At the DFT (r2SCAN) level, CaLaAu2 (Fm-3m) shows a DOS at EF of 0.70 per eV per atom.
At the r²SCAN+rVV10 level, NaLiHgTe2 (C2/m) shows an E(VB) − E(VB−1) of 0.16 eV.
According to hybrid DFT (HSE06), Fr2GdF6 (P-62m) has a theoretical band-gap energy of 0.0 eV.
At the r²SCAN+rVV10 level, CsNaSnBr6 (#149) shows an average Cs Bader charge of 0.88 e, an average Na Bader charge of 0.87 e, an average Sn Bader charge of 1.82 e and an average Br Bader charge of -0.60 e.
At the DFT (r2SCAN) level, LaSc2 (P-3m1) shows an ε1 at 633 nm of -11 and an imaginary part of the dielectric function at 633 nm of 22.
At the DFT (r2SCAN) level, Y3ScSn2C (#71) shows a heat of formation of -0.9 eV atom⁻¹.
At the r²SCAN shifted to the HSE06 gap level, As6O13 (#11) shows a photon energy at which the direct absorption coefficient reaches 1 μm⁻¹ of 3.83 eV, a theoretical energy difference ΔE (absorption onset minus band gap) of 0.89 eV, a photon energy at which the direct absorption coefficient reaches 10 μm⁻¹ of 4.92 eV, a direct contribution to the absorption coefficient at 589 nm of 0.00 per μm and a theoretical maximum power conversion efficiency of a 0.5 μm thick solar cell from direct absorption of 0.4 %.
According to DFT (r2SCAN), BiInRuO6 (#163) has an abs(m_spin) on Ru (SOC) of 1.32 Bohr magnetons and a net μ_spin (SOC) of 2.12 μB per formula unit.
At the r²SCAN shifted to the HSE06 gap level, KTaMoO6 (#143) shows a photon energy at which the direct absorption coefficient reaches 1 μm⁻¹ of 4.66 eV, a theoretical energy difference ΔE (absorption onset minus band gap) of 0.00 eV, a photon energy at which the direct absorption coefficient reaches 10 μm⁻¹ of 4.72 eV, a direct contribution to the absorption coefficient at 589 nm of 0.00 per μm and a theoretical maximum power conversion efficiency of a 0.5 μm thick solar cell from direct absorption of 0.0 %.
At the DFT (r2SCAN) level, La4Al (#87) shows a hyperbolic bandwidth of 0.00 eV and an absorptive part ε2 of the interband dielectric function averaged from 800 to 2500 nm of 59.
According to r²SCAN+rVV10, La6Ge2BiTe3 (#12) has a DOS at EF of 0.24 per eV per atom.
At the r²SCAN+rVV10 level, BN2S2OF7 (#11) shows a heat of formation of -1.6 eV atom⁻¹.
At the DFT (r2SCAN) level, Sr2PtSn3 (#69) shows a CIELAB lightness L* of 74, a CIELAB red-green coordinate a* of 2, a color parameter b* of 4 and a C* of 5.
According to r²SCAN+rVV10, Eu4OI6 (P63mc) has an effective mass of electrons of 1.40 m0.
According to DFT (r2SCAN), Ir2CuB (Cmcm) has an Ir 5d PDOS at EF (states/eV/Ir atom) of 0.95, a Cu 3d PDOS at EF (states/eV/Cu atom) of 0.31 and a B 2p PDOS at EF (states/eV/B atom) of 0.064.
At the DFT (r2SCAN) level, the 99Ru Mössbauer spectrum of Sc4RuBi (C2/c) shows a Ru Mössbauer isomer shift with respect to ruthenium metal of 0.27 mm/s, a Ru quadrupole coupling constant of -0.87 mm/s, a zz component of the Ru electric-field-gradient tensor in its principal axis system of -11.2 ×10²¹ V/m² and a Ru-site field-gradient asymmetry parameter of 0.17.